Relaxed structures from a DFT study of these cases:
- C on O's site with added H near the interface of amorphous Al2O3 on amorphous InGaZn4O7
- C on O's site near the interface of amorphous Al2O3 on amorphous InGaZn4O7

They can include metastable forms and reference structures, such as a clean host or a free molecule. Learned potentials proposed many of the starting structures, and made any amorphous part.

A periodic cell (Al52CGa11HIn11O154Zn44, net moment 1 μB), relaxed in r2SCAN:
274
Lattice="11 0 0 0 11 0 0 0 25.5228" pbc="T T T"
Al 3.593 1.341 0.029
Zn 3.517 4.4 0.058
O 8.531 7.734 0.143
Zn 0.528 1.325 0.172
O 5.48 3.918 0.17
Al 10.649 4.573 0.34
Zn 2.168 6.97 0.428
Zn 5.041 8.609 0.357
Ga 6.615 0.473 0.491
Zn 10.469 7.904 0.489
O 6.971 9.707 0.561
In 7.499 5.782 0.659
O 3.166 8.833 0.796
Zn 8.601 2.259 1.404
O 5.927 7.184 1.401
O 2.922 5.577 1.466
O 3.933 1.847 1.688
O 10.415 1.528 1.8
O 7.715 3.901 2.039
O 6.832 1.345 2.092
O 10.813 4.441 2.127
O 0.837 7.58 2.126
In 7.712 8.412 2.097
In 5.648 3.165 2.269
Zn 4.415 6.477 2.384
O 8.507 6.51 2.492
Zn 1.292 5.676 2.656
Zn 2.362 8.857 2.656
Zn 10.759 10.853 2.732
O 9.543 9.347 2.834
O 1.693 10.649 3.031
Ga 3.058 0.93 3.057
Zn 0.344 2.734 3.15
O 4.806 4.823 3.349
In 8.967 4.75 3.548
Zn 10.494 7.745 3.634
O 6.952 9.597 3.611
O 3.777 7.86 3.652
Zn 6.33 0.563 3.791
O 2.163 2.403 3.808
O 4.415 10.918 3.777
O 5.37 2.414 4.402
Zn 5.229 8.987 4.386
O 1.862 5.418 4.513
Ga 8.675 10.035 4.506
O 10.343 0.12 4.73
O 10.187 3.251 4.665
In 3.333 3.868 4.75
Zn 5.743 5.759 4.762
O 9.964 6.191 4.859
O 0.945 8.373 4.898
Zn 2.552 7.226 5.11
O 7.534 4.926 5.152
Zn 1.088 10.319 5.218
O 7.741 0.481 5.295
O 6.421 7.361 5.477
O 9.03 8.569 5.516
Zn 4.421 0.647 5.632
Zn 9.549 1.599 5.78
Ga 8.233 6.787 5.791
In 0.21 4.751 5.917
O 2.569 0.29 6.123
In 6.411 3.278 6.06
O 4.695 4.649 6.142
O 5.182 9.837 6.178
O 1.904 3.574 6.66
In 10.776 7.987 6.69
O 3.393 7.785 6.766
Zn 6.743 10.86 6.869
Zn 1.612 1.655 6.988
O 8.199 2.535 6.992
O 5.516 1.561 7.082
H 8.698 3.409 7.148
Zn 5.389 8.123 7.061
Zn 2.983 9.662 7.324
O 0.896 6.255 7.387
O 0.93 9.543 7.413
O 10.779 1.411 7.531
O 9.843 4.364 7.558
C 8.922 7.015 7.676
Zn 4.875 5.167 8.012
O 6.589 4.267 8.235
Zn 2.558 6.878 8.226
Ga 2.135 3.892 8.496
O 5.626 6.911 8.513
O 6.961 9.949 8.518
Zn 4.308 1.2 8.556
Zn 7.453 5.969 8.605
Zn 0.19 10.815 8.61
Zn 10.231 2.83 8.71
Zn 7.029 2.468 8.757
Zn 10.449 5.78 8.758
O 2.655 2.149 8.885
O 3.957 10.328 8.904
O 3.295 5.142 9.135
In 8.436 8.63 9.074
O 0.624 3.994 9.562
O 9.639 10.219 9.711
O 5.765 1.505 9.912
O 2.529 7.736 9.903
O 8.708 2.268 9.989
Zn 5.807 10.326 10.09
O 1.27 0.013 10.238
O 10.586 6.92 10.32
O 7.587 7.176 10.407
Zn 5.596 7.369 10.392
Ga 8.676 0.487 10.734
In 2.945 9.668 10.661
In 2.17 1.774 10.967
Ga 1.213 7.268 11.063
Zn 3.545 5.149 11.208
O 4.877 8.946 11.27
Ga 5.392 2.457 11.42
Ga 8.362 3.487 11.403
O 6.6 3.889 11.389
Zn 10.876 10.05 11.4
O 7.256 10.611 11.394
Zn 0.458 4.465 11.456
O 3.73 3.231 11.565
O 9.543 4.832 11.69
Zn 9.03 7.018 11.672
O 3.536 0.39 11.809
O 4.997 6.208 11.924
O 1.252 8.842 12.014
O 9.93 0.585 12.058
O 1.793 5.785 12.086
O 0.802 2.719 12.237
O 9.45 8.731 12.595
Zn 6.479 5.347 12.778
O 8.433 2.508 12.992
Zn 4.774 7.903 12.975
Zn 7.782 9.665 12.991
O 5.625 1.634 13.163
Ga 10.251 2.024 13.185
Al 4.128 0.532 13.435
O 8.054 6.272 13.543
Zn 0.059 8.603 13.649
Zn 9.703 5.323 13.714
O 3.049 7.544 13.873
Al 2.043 6.08 14.019
Zn 4.316 3.271 14.057
O 6.412 8.371 14.071
Ga 7.056 2.386 14.204
Zn 1.631 2.665 14.169
O 2.742 4.426 14.237
O 0.225 6.676 14.169
O 6.206 4.092 14.329
O 4.257 9.974 14.329
O 3.225 1.637 14.361
O 10.465 3.737 14.361
O 0.226 1.25 14.466
O 7.236 10.695 14.603
O 1.262 9.625 14.831
Al 7.613 7.329 14.936
Al 2.885 8.917 14.952
Al 5.828 9.783 15.244
Al 0.382 10.98 15.581
O 7.789 1.899 15.821
O 9.104 7.808 15.806
O 1.798 6.022 15.947
Al 8.14 0.192 16.01
Al 5.893 4.801 16.05
O 4.335 5.707 15.999
Al 0.157 6.736 16.011
O 9.717 10.415 15.961
O 4.607 3.26 16.147
Al 10.74 3.776 16.088
Al 2.952 4.451 16.138
O 1.476 3.259 16.238
O 6.815 6.401 16.177
O 5.336 0.17 16.546
O 10.102 5.422 16.558
O 3.196 8.412 16.6
O 6.406 8.918 16.686
O 7.386 4.182 16.981
Al 9.736 8.957 16.973
O 0.9 0.527 17.087
Al 4.834 1.792 17.101
O 0.343 8.198 17.057
O 9.842 2.88 17.24
Al 3.514 6.499 17.409
Al 1.61 2.003 17.523
Al 8.562 5.373 17.534
Al 7.946 2.562 17.554
O 7.733 0.011 17.743
Al 6.418 7.464 17.774
Al 1.925 8.652 17.84
O 3.279 1.539 17.927
O 3.045 4.734 17.918
Al 6.073 10.256 17.983
O 6.157 2.346 18.207
O 5.035 6.534 18.414
O 7.787 6.614 18.539
O 2.423 7.194 18.63
O 9.471 9.423 18.664
O 2.224 10.036 18.844
O 1.086 2.945 18.915
O 8.779 1.908 19.099
Al 10.197 3.077 19.101
O 9.163 4.579 19.085
O 5.936 8.815 19.054
Al 8.932 0.142 19.247
O 5.083 0.147 19.325
Al 3.321 0.356 19.256
Al 2.492 4.191 19.482
Al 5.722 3.096 19.725
O 6.444 4.691 20.044
O 3.921 3.1 20.093
O 1.113 5.296 20.065
Al 8.169 5.622 20.146
Al 5.176 5.926 20.071
O 0.718 8.409 20.132
Al 9.99 8.498 20.062
O 10.66 0.253 20.257
Al 2.007 6.959 20.337
Al 1.169 10.143 20.424
O 9.324 6.986 20.46
O 7.737 10.798 20.55
O 3.551 5.572 20.623
Al 5.009 8.641 20.561
O 2.427 0.427 20.794
Al 6.093 0.345 20.881
O 10.52 3.031 20.936
O 3.284 8.329 20.981
O 5.884 2.072 21.152
O 5.835 7.157 21.172
Al 0.547 4.37 21.427
O 9.505 9.183 21.636
O 5.265 9.98 21.65
Al 10.722 1.43 21.669
Al 4.224 2.625 21.844
O 2.166 3.757 22.038
O 8.349 5.542 22.015
O 1.81 6.631 22.142
Al 9.01 7.29 22.186
Al 8.388 10.473 22.223
O 0.927 10.063 22.362
O 9.207 1.126 22.512
Al 3.26 5.328 22.509
Al 2.323 0.312 22.592
O 3.935 1.141 22.77
O 4.685 4.078 22.804
Al 2.951 8.058 22.759
O 1.041 1.613 22.936
O 6.809 0.314 22.97
O 10.758 4.81 22.964
O 7.607 7.943 22.983
O 4.192 6.815 23.149
Al 5.953 7.213 23.07
Al 8.92 4.578 23.342
O 10.418 7.487 23.266
O 7.516 3.371 23.39
Al 10.595 9.299 23.386
Al 5.039 10.547 23.381
Al 7.868 1.653 23.537
O 3.232 9.831 23.487
Al 0.797 6.354 23.673
Al 1.623 3.264 23.774
O 8.942 9.941 23.889
Al 6.004 4.213 23.994
O 2.248 5.083 24.088
O 5.722 8.856 24.078
O 6.52 5.872 24.183
O 1.923 7.846 24.241
Al 7.679 8.875 24.547
O 3.006 2.739 24.753
Al 2.093 9.553 25.019
O 5.02 0.402 25.068
O 0.373 3.159 25.099
O 9.039 4.717 25.121
O 0.271 9.52 25.098
O 7.987 1.449 25.258
O 0.302 6.147 25.436
O 2.149 0.315 25.473

A periodic cell (Al52CGa11HIn11O154Zn44, net moment 1 μB), relaxed in r2SCAN:
274
Lattice="11 0 0 0 11 0 0 0 25.5228" pbc="T T T"
Al 3.614 1.347 0.029
Zn 3.549 4.4 0.044
O 8.556 7.74 0.137
Zn 0.548 1.329 0.174
O 5.508 3.898 0.15
Al 10.672 4.577 0.345
Zn 2.209 6.976 0.39
Zn 5.067 8.626 0.353
Ga 6.638 0.482 0.489
Zn 10.497 7.917 0.491
O 6.989 9.715 0.541
In 7.546 5.804 0.658
O 3.188 8.841 0.779
Zn 8.623 2.273 1.398
O 2.964 5.6 1.433
O 5.972 7.195 1.39
O 3.953 1.852 1.688
O 10.433 1.552 1.803
O 7.773 3.937 2.039
O 6.863 1.352 2.089
O 10.85 4.452 2.136
O 0.847 7.599 2.119
In 7.734 8.434 2.083
In 5.71 3.184 2.233
Zn 4.439 6.519 2.365
O 8.587 6.555 2.516
Zn 1.332 5.704 2.604
Zn 2.359 8.882 2.626
Zn 10.752 10.883 2.747
O 9.547 9.389 2.805
Ga 3.056 0.939 3.043
O 1.684 10.665 3.024
Zn 0.346 2.736 3.158
O 4.869 4.86 3.275
In 8.996 4.779 3.579
Zn 10.455 7.742 3.607
O 3.796 7.91 3.614
O 6.941 9.627 3.565
Zn 6.296 0.626 3.817
O 2.174 2.413 3.802
O 4.4 10.966 3.821
O 5.467 2.514 4.346
O 2.03 5.429 4.428
Zn 5.288 8.964 4.393
Ga 8.643 10.049 4.483
In 3.481 3.807 4.649
O 10.226 3.275 4.716
O 10.293 0.145 4.758
Zn 5.758 5.724 4.751
O 10.078 6.154 4.877
O 0.936 8.357 4.895
Zn 2.601 7.282 5.062
O 7.582 4.982 5.199
Zn 1.012 10.299 5.213
O 7.699 0.465 5.286
O 9.019 8.485 5.361
O 6.337 7.369 5.458
Zn 4.314 0.496 5.698
In 0.446 4.773 5.704
Ga 8.13 6.814 5.811
Zn 9.455 1.61 5.874
In 6.453 3.244 6.134
O 4.702 4.647 6.1
O 2.461 0.211 6.165
O 5.217 9.793 6.183
O 1.891 3.534 6.649
In 10.735 7.914 6.638
O 3.303 7.781 6.793
Zn 6.71 10.927 6.897
O 5.363 1.535 7.004
Zn 1.576 1.628 7.019
O 8.162 2.45 7.102
Zn 5.308 8.117 7.09
O 0.816 6.104 7.371
Zn 2.813 9.618 7.423
O 0.802 9.483 7.462
O 10.749 1.437 7.588
C 8.878 7.105 7.64
H 8.682 4.205 7.678
Zn 4.791 5.153 7.98
O 6.43 4.202 8.235
Zn 2.489 6.82 8.226
Ga 2.066 3.867 8.489
O 9.083 4.501 8.522
O 5.573 6.886 8.509
Zn 4.274 1.198 8.559
O 6.917 10.033 8.56
Zn 0.098 10.797 8.641
Zn 7.402 5.888 8.71
Zn 7.057 2.433 8.772
Zn 10.051 2.766 8.752
Zn 10.459 5.857 8.809
O 2.603 2.136 8.896
O 3.882 10.323 8.906
O 3.222 5.124 9.131
In 8.339 8.645 9.059
O 0.511 4.005 9.469
O 9.578 10.184 9.766
O 5.73 1.496 9.907
O 2.453 7.732 9.878
O 8.652 2.176 10.1
Zn 5.748 10.339 10.125
O 1.216 10.993 10.254
O 10.556 6.964 10.369
O 7.549 7.13 10.389
Zn 5.545 7.346 10.382
In 2.899 9.649 10.673
Ga 8.615 0.426 10.819
In 2.152 1.74 10.972
Ga 1.19 7.264 11.099
Zn 3.517 5.127 11.209
O 4.827 8.916 11.261
Ga 5.375 2.463 11.409
Ga 8.347 3.49 11.413
O 6.583 3.891 11.393
Zn 0.421 4.443 11.396
Zn 10.839 10.015 11.42
O 7.182 10.561 11.454
O 3.702 3.213 11.554
O 9.527 4.834 11.702
Zn 8.991 7.007 11.677
O 3.525 0.367 11.806
O 4.966 6.19 11.926
O 1.246 8.838 12.045
O 1.762 5.756 12.079
O 9.866 0.502 12.156
O 0.754 2.699 12.196
O 9.422 8.695 12.626
Zn 6.457 5.342 12.784
O 8.43 2.528 13.017
Zn 4.759 7.89 12.978
Zn 7.769 9.634 13.031
O 5.61 1.638 13.16
Ga 10.233 1.999 13.189
Al 4.116 0.527 13.431
O 8.036 6.256 13.553
Zn 9.697 5.313 13.71
Zn 0.032 8.599 13.674
O 3.032 7.533 13.87
Al 2.027 6.068 14.018
Zn 4.31 3.258 14.063
O 6.386 8.353 14.087
Ga 7.044 2.382 14.208
Zn 1.613 2.686 14.15
O 2.739 4.421 14.234
O 0.218 6.671 14.176
O 3.201 1.638 14.34
O 6.196 4.088 14.336
O 4.243 9.971 14.33
O 10.49 3.741 14.36
O 0.233 1.263 14.475
O 7.218 10.683 14.618
O 1.251 9.623 14.838
Al 7.604 7.319 14.942
Al 2.871 8.91 14.946
Al 5.808 9.775 15.255
Al 0.381 10.986 15.583
O 7.783 1.892 15.824
O 9.094 7.81 15.808
O 1.796 6.011 15.949
Al 8.134 0.185 16.011
O 4.335 5.702 15.999
Al 0.158 6.726 16.016
O 9.716 10.416 15.958
Al 10.745 3.774 16.088
Al 2.951 4.445 16.139
Al 5.892 4.794 16.054
O 1.48 3.258 16.245
O 4.601 3.251 16.15
O 6.819 6.392 16.191
O 5.326 0.163 16.555
O 10.098 5.418 16.561
O 3.194 8.406 16.593
O 6.396 8.911 16.693
O 7.385 4.175 16.985
Al 9.738 8.956 16.969
O 0.897 0.524 17.094
Al 4.835 1.788 17.108
O 0.341 8.19 17.058
O 9.844 2.875 17.238
Al 3.519 6.497 17.409
Al 1.61 2 17.526
Al 8.557 5.372 17.533
Al 7.95 2.557 17.553
O 7.734 0.005 17.745
Al 6.422 7.462 17.78
Al 1.927 8.648 17.836
O 3.28 1.538 17.932
O 3.052 4.732 17.919
Al 6.075 10.251 17.986
O 6.161 2.342 18.209
O 5.038 6.534 18.416
O 7.791 6.613 18.546
O 2.428 7.193 18.627
O 9.479 9.423 18.662
O 2.231 10.032 18.841
O 1.09 2.944 18.918
O 8.784 1.906 19.098
Al 10.2 3.076 19.1
O 9.166 4.576 19.084
O 5.949 8.813 19.062
Al 8.939 0.139 19.244
O 5.088 0.144 19.326
Al 3.326 0.351 19.254
Al 2.5 4.189 19.48
Al 5.731 3.098 19.724
O 6.453 4.692 20.047
O 3.932 3.103 20.093
O 1.123 5.295 20.064
Al 8.179 5.622 20.147
Al 5.186 5.927 20.072
O 0.728 8.409 20.131
Al 10 8.496 20.056
O 10.669 0.253 20.253
Al 2.017 6.958 20.334
Al 1.177 10.143 20.42
O 9.339 6.983 20.457
O 7.746 10.798 20.549
O 3.561 5.575 20.624
Al 5.022 8.642 20.564
O 2.434 0.428 20.789
Al 6.101 0.347 20.877
O 10.527 3.032 20.936
O 3.295 8.332 20.977
O 5.894 2.073 21.151
O 5.844 7.157 21.175
Al 0.56 4.367 21.424
O 9.516 9.182 21.63
Al 10.735 1.43 21.665
O 5.277 9.984 21.651
Al 4.235 2.631 21.843
O 2.181 3.756 22.036
O 8.364 5.544 22.016
O 1.821 6.634 22.138
Al 9.023 7.293 22.182
Al 8.401 10.474 22.217
O 0.938 10.066 22.357
O 9.221 1.125 22.506
Al 3.273 5.333 22.506
Al 2.336 0.316 22.585
O 3.947 1.145 22.767
O 4.702 4.084 22.801
Al 2.963 8.063 22.752
O 1.054 1.615 22.935
O 6.824 0.317 22.971
O 10.776 4.811 22.962
O 7.62 7.944 22.979
Al 5.965 7.216 23.071
O 4.202 6.82 23.151
Al 8.943 4.579 23.339
O 10.429 7.489 23.264
O 7.54 3.375 23.383
Al 10.61 9.301 23.381
Al 5.054 10.553 23.38
Al 7.886 1.656 23.533
O 3.244 9.839 23.482
Al 0.807 6.356 23.666
Al 1.637 3.267 23.772
O 8.959 9.944 23.883
Al 6.029 4.218 23.984
O 2.263 5.088 24.084
O 5.735 8.859 24.07
O 6.536 5.877 24.186
O 1.929 7.858 24.227
Al 7.696 8.879 24.538
O 3.021 2.742 24.75
Al 2.108 9.565 25.009
O 5.038 0.407 25.067
O 0.39 3.163 25.1
O 9.064 4.723 25.118
O 0.287 9.533 25.091
O 8.011 1.458 25.254
O 0.324 6.152 25.435
O 2.168 0.322 25.478

A periodic cell (Al52CGa11HIn11O154Zn44, charge +2, net moment 1 μB), relaxed in r2SCAN:
274
Lattice="11 0 0 0 11 0 0 0 25.5228" pbc="T T T"
Zn 3.588 4.347 0.018
O 2.196 0.285 0.059
Zn 0.541 1.271 0.141
Al 3.624 1.329 0.051
O 5.513 3.841 0.124
Zn 2.41 6.856 0.194
O 8.596 7.783 0.203
Al 10.699 4.567 0.309
Zn 10.569 7.888 0.418
Zn 5.12 8.652 0.392
Ga 6.662 0.506 0.481
In 7.603 5.858 0.625
O 7.024 9.739 0.622
O 3.225 8.777 0.762
Zn 8.657 2.305 1.375
O 3.044 5.584 1.425
O 6.056 7.216 1.461
O 3.986 1.855 1.707
O 10.442 1.509 1.819
O 7.772 3.989 1.99
O 6.884 1.407 2.087
O 10.864 4.451 2.109
O 0.837 7.602 2.099
In 5.702 3.198 2.185
In 7.768 8.467 2.172
Zn 4.504 6.499 2.368
Zn 1.371 5.72 2.492
O 8.736 6.612 2.577
Zn 2.356 8.84 2.56
Zn 10.79 10.864 2.801
Ga 3.088 0.929 3.052
Zn 0.404 2.744 3.087
O 9.539 9.371 3.083
O 1.731 10.63 3.076
O 4.928 4.834 3.304
In 9.021 4.761 3.521
Zn 10.467 7.638 3.515
O 3.846 7.907 3.595
O 6.991 9.655 3.722
Zn 6.355 0.662 3.78
O 2.19 2.408 3.783
O 4.467 10.944 3.784
Zn 5.181 9.122 4.336
O 1.995 5.441 4.376
O 5.293 2.421 4.468
Ga 8.669 10.245 4.58
O 10.292 3.335 4.661
In 3.463 3.825 4.652
Zn 5.872 5.681 4.75
O 10.385 0.171 4.806
O 0.958 8.358 4.809
O 9.953 6.218 5.006
Zn 2.631 7.256 4.998
O 7.611 4.701 5.154
Zn 1.178 10.334 5.194
O 7.744 0.785 5.273
Zn 4.499 0.691 5.65
O 6.666 7.146 5.625
In 0.446 4.82 5.696
Zn 9.613 1.732 5.792
O 2.66 0.321 6.095
In 6.439 3.187 6.139
O 4.722 4.651 6.098
Ga 8.323 6.357 6.096
O 5.227 9.751 6.226
O 8.403 9.397 6.262
O 1.858 3.558 6.626
In 10.998 7.994 6.638
O 3.387 7.705 6.715
Zn 5.399 7.924 6.934
C 8.873 8.353 6.946
Zn 6.804 10.78 6.907
Zn 1.627 1.61 6.986
O 5.579 1.513 7.163
O 8.503 2.811 7.196
H 8.598 3.798 7.244
Zn 3.139 9.652 7.294
O 0.797 6.166 7.37
O 1.108 9.564 7.368
O 10.801 1.341 7.51
O 8.829 5.495 7.706
Zn 4.728 5.058 7.994
Zn 2.555 6.843 8.202
O 6.378 4.066 8.263
Ga 1.956 3.861 8.474
O 5.567 6.8 8.495
Zn 4.229 1.205 8.59
Zn 0.217 10.719 8.604
Zn 9.995 2.58 8.698
Zn 6.878 2.301 8.843
Zn 10.4 5.793 8.798
O 7.113 10.42 8.762
O 2.547 2.154 8.88
Zn 7.259 5.709 8.887
O 3.963 10.32 8.921
In 8.302 8.708 9.031
O 3.13 5.101 9.111
O 0.262 3.999 9.29
O 9.685 10.135 9.723
O 2.444 7.731 9.845
O 5.58 1.476 10.025
O 8.561 2.181 10.003
Zn 5.728 10.387 10.207
O 1.269 10.987 10.228
O 10.498 6.996 10.265
O 7.577 7.133 10.264
Zn 5.506 7.355 10.348
Ga 8.585 0.356 10.669
In 2.907 9.632 10.663
In 2.164 1.715 11.004
Ga 1.138 7.272 11.029
Zn 3.473 5.137 11.245
Zn 0.352 4.425 11.33
O 4.832 8.899 11.258
Ga 8.296 3.429 11.416
O 6.548 3.894 11.373
Zn 10.855 10.059 11.417
Ga 5.313 2.491 11.496
O 3.639 3.228 11.545
O 7.203 10.558 11.484
O 9.461 4.816 11.597
Zn 8.966 7.038 11.657
O 3.505 0.332 11.846
O 4.968 6.189 11.885
O 9.858 0.584 11.986
O 1.685 5.744 11.995
O 1.223 8.826 11.995
O 0.726 2.72 12.128
O 9.416 8.717 12.587
Zn 6.43 5.333 12.798
O 8.401 2.514 13.019
Zn 4.762 7.876 12.988
Ga 10.214 1.985 13.137
Zn 7.783 9.655 13.058
O 5.576 1.644 13.208
Al 4.085 0.509 13.475
O 8.038 6.267 13.499
Zn 0.027 8.596 13.637
Zn 9.676 5.282 13.662
O 3.006 7.512 13.824
Al 1.972 6.063 13.983
Zn 1.582 2.694 14.132
Zn 4.293 3.242 14.147
O 0.166 6.661 14.1
O 6.391 8.343 14.086
Ga 7.029 2.381 14.237
O 2.727 4.429 14.19
O 10.48 3.715 14.321
O 6.197 4.096 14.338
O 4.235 9.944 14.344
O 0.237 1.203 14.369
O 3.161 1.634 14.355
O 7.211 10.683 14.628
O 1.243 9.589 14.817
Al 7.619 7.308 14.928
Al 2.861 8.869 14.937
Al 5.807 9.763 15.266
Al 0.38 10.974 15.541
O 7.783 1.889 15.833
O 9.138 7.797 15.774
O 1.713 5.998 15.874
O 9.714 10.412 15.947
Al 8.134 0.182 16.021
O 4.32 5.713 15.986
Al 0.077 6.746 15.957
Al 10.726 3.779 16.063
Al 2.887 4.507 16.111
Al 5.882 4.794 16.067
O 1.464 3.266 16.211
O 4.627 3.253 16.163
O 6.837 6.384 16.181
O 10.057 5.408 16.512
O 5.328 0.152 16.559
O 3.194 8.367 16.581
O 6.422 8.903 16.695
O 0.909 0.535 17.035
O 7.369 4.166 17.002
O 0.338 8.174 17.048
Al 9.745 8.957 16.967
Al 4.848 1.784 17.119
O 9.843 2.875 17.224
Al 3.569 6.51 17.431
Al 1.62 2.002 17.488
Al 8.554 5.355 17.529
Al 7.952 2.552 17.564
O 7.738 0.002 17.753
Al 6.452 7.458 17.786
Al 1.921 8.625 17.823
O 3.283 1.541 17.924
O 3.031 4.758 17.887
Al 6.083 10.241 17.988
O 6.17 2.325 18.228
O 5.08 6.508 18.421
O 7.821 6.613 18.543
O 2.46 7.195 18.634
O 9.483 9.417 18.662
O 2.213 10.026 18.813
O 1.101 2.94 18.889
O 8.804 1.9 19.099
Al 10.216 3.07 19.086
O 9.188 4.572 19.08
O 5.961 8.801 19.065
Al 8.944 0.134 19.246
Al 3.319 0.336 19.228
O 5.08 0.122 19.323
Al 2.502 4.176 19.438
Al 5.743 3.107 19.731
O 3.938 3.128 20.082
O 6.48 4.694 20.064
O 1.157 5.279 20.065
Al 8.204 5.616 20.145
Al 5.218 5.933 20.094
O 0.736 8.392 20.131
Al 10.008 8.492 20.059
O 10.677 0.234 20.256
Al 2.04 6.949 20.333
Al 1.189 10.127 20.404
O 9.347 6.983 20.471
O 3.589 5.598 20.641
Al 5.039 8.65 20.574
O 7.748 10.802 20.557
O 2.445 0.418 20.773
Al 6.096 0.351 20.855
O 10.558 3.02 20.93
O 3.307 8.348 20.977
O 5.886 2.071 21.153
O 5.862 7.17 21.203
Al 0.598 4.345 21.418
O 9.52 9.177 21.644
Al 10.748 1.416 21.655
O 5.303 9.987 21.668
Al 4.224 2.642 21.837
O 8.376 5.543 22.026
O 2.212 3.74 22.062
O 1.838 6.627 22.139
Al 9.025 7.294 22.192
Al 8.403 10.479 22.224
O 0.969 10.04 22.348
O 9.238 1.124 22.508
Al 3.302 5.345 22.506
Al 2.358 0.302 22.563
Al 2.966 8.086 22.737
O 3.954 1.15 22.77
O 4.72 4.091 22.805
O 1.065 1.587 22.941
O 6.841 0.323 23.007
O 10.812 4.798 22.96
O 7.644 7.926 23.036
Al 5.976 7.234 23.097
O 4.207 6.852 23.18
Al 8.978 4.567 23.319
O 10.429 7.487 23.289
O 7.569 3.379 23.389
Al 10.622 9.308 23.366
Al 5.077 10.574 23.387
Al 7.909 1.66 23.534
O 3.265 9.85 23.501
Al 0.807 6.353 23.639
Al 1.642 3.233 23.77
O 8.974 9.953 23.896
Al 6.055 4.215 23.973
O 2.308 5.095 24.102
O 5.778 8.882 24.115
O 6.519 5.884 24.23
O 1.917 7.878 24.204
Al 7.722 8.897 24.571
O 3.002 2.704 24.768
Al 2.131 9.557 25.018
O 5.057 0.406 25.09
O 0.384 3.126 25.096
O 9.095 4.751 25.099
O 0.304 9.56 25.088
O 8.044 1.468 25.261
O 0.388 6.13 25.428
